Calculated properties

rev-vdW-DF2 gives GeH3Cl in Cmc21 a calculated density of 2.28 g/cm³ and a signed distance to the hull of all other phases (positive above) of 84 meV/atom.

r2SCAN gives KSrNb2O6 in P4/mmm a calculated density of 5.24 g/cm³, a signed distance to the hull of all other phases (positive above) of -19 meV/atom, a cohesive energy Ec of 6.24 eV atom⁻¹ and a density of states at the Fermi level of 0.19 per eV per atom.

Experiment gives ZrTiO4 (orthorhombic, Pbcn) a density of 5.15 g/cm³ (theoretical density from unit cell). r2SCAN gives tetragonal zirconium titanate in I-4m2 a calculated density of 4.37 g/cm³, a signed distance to the hull of all other phases (positive above) of 56 meV/atom and a cohesive energy Ec of 7.10 eV atom⁻¹.

r2SCAN predicts that AgTaF6 in R-3 has a calculated density of 5.17 g/cm³ and a cohesive energy Ec of 4.97 eV atom⁻¹.

Experimentally, YbCl2 (Pbca) has a density of 5.27 g/cm³. r2SCAN+rVV10 predicts that orthorhombic ytterbium dichloride in Pnnm has a calculated density of 5.00 g/cm³, a signed distance to the hull of all other phases (positive above) of 23 meV/atom and a cohesive energy Ec of 4.29 eV atom⁻¹.

Experiment gives Cr2Se3 (M (monoclinic, I2/m), C2/m) a density of 5.8 g/cm³. Experiment gives Cr2Se3 (phase not stated) a cohesive energy of 3.47 eV per atom (heats of formation). r2SCAN+rVV10 gives Cr2Se3 in P63/mcm a calculated density of 5.95 g/cm³, a signed distance to the hull of all other phases (positive above) of 67 meV/atom, a cohesive energy Ec of 3.89 eV atom⁻¹ and a density of states at the Fermi level of 0.13 per eV per atom.

r2SCAN predicts that hexagonal YAlSi in P-6m2 has a calculated density of 3.97 g/cm³, a signed distance to the hull of all other phases (positive above) of 10 meV/atom, a cohesive energy Ec of 4.79 eV atom⁻¹ and a density of states at the Fermi level of 0.13 per eV per atom.

r2SCAN gives tetragonal BaSr3H4I4 in P4mm a calculated density of 4.56 g/cm³, a signed distance to the hull of all other phases (positive above) of 13 meV/atom and a cohesive energy Ec of 3.19 eV atom⁻¹.

r2SCAN gives cubic K3AsO3 in P213 a calculated density of 2.94 g/cm³, a signed distance to the hull of all other phases (positive above) of -46 meV/atom and a cohesive energy Ec of 3.72 eV atom⁻¹.

r2SCAN gives tetragonal Nb4CuSn2B in I4/mcm a calculated density of 8.48 g/cm³, a signed distance to the hull of all other phases (positive above) of 22 meV/atom, a cohesive energy Ec of 5.60 eV atom⁻¹ and a density of states at the Fermi level of 0.37 per eV per atom.

r2SCAN predicts that monoclinic Zr2RuSi2 in C2/m has a calculated density of 6.65 g/cm³, a signed distance to the hull of all other phases (positive above) of 14 meV/atom, a cohesive energy Ec of 6.37 eV atom⁻¹ and a density of states at the Fermi level of 0.40 per eV per atom.

r2SCAN predicts that tetragonal Ag2BeSiTe4 in I-4 has a calculated density of 5.64 g/cm³, a signed distance to the hull of all other phases (positive above) of -9 meV/atom and a cohesive energy Ec of 3.11 eV atom⁻¹.

r2SCAN predicts that cubic Tm3ScNi8Sn4 in Pm-3m has a calculated density of 9.81 g/cm³, a signed distance to the hull of all other phases (positive above) of 38 meV/atom and a density of states at the Fermi level of 0.62 per eV per atom.

r2SCAN gives tetragonal CsNaCo4As4 in P4/mmm a calculated density of 6.01 g/cm³, a signed distance to the hull of all other phases (positive above) of 0 meV/atom, a cohesive energy Ec of 3.55 eV atom⁻¹ and a density of states at the Fermi level of 0.35 per eV per atom.

Measurements on AuCN (P6mm) find a density of 7.2 g/cm³ (hexagonal, 298 K). rev-vdW-DF2 gives hexagonal aurous cyanide in P6mm a calculated density of 7.27 g/cm³ and a signed distance to the hull of all other phases (positive above) of 393 meV/atom.

r2SCAN predicts that orthorhombic Y3Fe2Ge3 in Cmcm has a calculated density of 6.24 g/cm³, a cohesive energy Ec of 4.82 eV atom⁻¹ and a density of states at the Fermi level of 0.463 per eV per atom.